First-principles data

Cu occupying an Al site at the coincidence-site-lattice Σ9 (221)[1-10] symmetric tilt boundary in CsCl-type NiAl, segregation site: most compressed Al, boundary area per solute atom = 0.74 nm²; DFT-r2SCAN (remark: not checked against measurements); segregation energy from a substitutional site in bulk NiAl (negative if bound) 0.14 eV
Al substituting for Ni at the coincidence interface of NiAl(110) with O-terminated α-quartz SiO2(0001), one antisite atom per 1.74 nm², matched at 15:8 surface cells, rotated by 30°, SiO2 strained by 2.9% and 0.8%; DFT-PBEsol (remark: not checked against measurements; an idealized interface, with no sites tried inside the SiO2; the partner has distorted); segregation energy from a substitutional site in bulk NiAl (negative if bound) (most stable site) -2.55 eV
S substituting for Ni at the coincidence interface of NiAl(110) with two sheets of graphene, interfacial area of 1.04 nm² per solute, 9:20 surface-cell matching, rotated 30°, strains of 0.8% and -1.2% applied to the graphene; RPBE+D4 (remark: not checked against measurements; an idealized interface, with no sites tried inside the graphene; the solute relaxes over 1 Å off that site); segregation energy from a substitutional site in bulk NiAl (negative if bound) (most stable site) -2.50 eV
S substituting for Al at the coincidence interface of NiAl(110) with Si-terminated 3C-SiC(111), one solute atom per 1.16 nm², matched at 10:14 surface cells, rotated by 10.9°, SiC strained by 1.4% and -0.6%; DFT-r2SCAN (remark: not checked against measurements; an idealized interface, with no sites tried inside the SiC); segregation energy from a substitutional site in bulk NiAl (negative if bound) (most stable site) -2.02 eV